First-principles data

Within HISS, a Si dangling bond (backed by two Si and one O) near the interface of SiO2 on Si(001) (1.2 Å into the Si from interface 1, total charge +1, reaction: Si-H → H in one of that atom's back bonds) (remark: one path at one site in one model; the same calculation in HSE06 missed its lab check) is found to have a reverse barrier of 0.09 eV. The reaction SiHCl* → SiCl* + H* (decomposition of an adsorbed fragment; the group's H moves to a surface Si atom that is bonded to its site) bridging neighbouring atoms of two dimers in one row (Si and Si) on otherwise clean Si(001)-2×1 (2.36 nm² cell) was studied in rev-vdW-DF2//r2SCAN+rVV10 (remark: r2SCAN+rVV10 missed its lab check on barriers; a spin crossing wasn't calculated; a state with two lone dangling bonds may have a lower, spin-polarized form; its electronic state is in doubt), where its reverse barrier equals 0.66 eV.